Calculated properties

compound, symmetry, theory, energy of formation [eV per atom]
ZrHgSe2, R-3m, DFT-PBEsol, -0.97
Al1 Ge1 Pt5, P4/mmm, optB88-vdW, -0.50